compound; space group; case; theory; remark; result
Sn₂Ge₅Se₇; C2/m; -1% [001] uniaxial strain; SevenNet-l3i5 (machine-learned potential); -; "energy difference ΔE with respect to the unstrained lattice 0.352 meV atom⁻¹; longitudinal stress in uniaxial tension (+) or compression (−) -0.459 GPa"
TlBiS₂ (thallium bismuth disulfide); R3̄m; ε_biax = +1.5% in the (0001) plane; PET-OMat-S (machine-learned potential); -; "energy difference ΔE with respect to the unstrained lattice 2.322 meV atom⁻¹; half-trace of the in-plane stress tensor (compression negative) 0.906 GPa"
Pb₂CGe; P6₃mc; +1.2% [11̄00] uniaxial strain; MACE-MPA-0 (machine-learned potential); -; "energy difference ΔE with respect to the unstrained lattice 0.494 meV atom⁻¹; longitudinal stress in uniaxial tension (+) or compression (−) 0.538 GPa"
K₃ZnH₅; I4/mcm; ε_biax = -0.75% in the (001) plane; PBEsol; -; "energy difference ΔE with respect to the unstrained lattice 0.532 meV atom⁻¹; half-trace of the in-plane stress tensor (compression negative) -0.255 GPa"
ZrTiO₄ (zirconium titanate); P2₁; +1.5% [010] uniaxial strain; PET-OMat-S (machine-learned potential); -; "energy difference ΔE with respect to the unstrained lattice 1.629 meV atom⁻¹; longitudinal stress in uniaxial tension (+) or compression (−) 3.308 GPa"
SmPd2Ga2; I4/mmm; +1% biaxial strain in the (110) plane; SevenNet-l3i5 (machine-learned potential); doubtful: it relaxed to a cell whose proportions differ from the given one's by over 8%; "energy difference ΔE with respect to the unstrained lattice 1.109 meV atom⁻¹; half-trace of the in-plane stress tensor (compression negative) 0.946 GPa"
Mg7ZnO8; P2/m; -3% biaxial strain in the (010) plane; MACE-MPA-0+D3(BJ) (machine-learned potential); -; "energy difference ΔE with respect to the unstrained lattice 20.33 meV atom⁻¹; half-trace of the in-plane stress tensor (compression negative) -12.08 GPa"
ZrSn3Se8; P-3m1; -0.75% biaxial strain in the (0001) plane; LDA; -; "energy difference ΔE with respect to the unstrained lattice 1.144 meV atom⁻¹; half-trace of the in-plane stress tensor (compression negative) -1.011 GPa"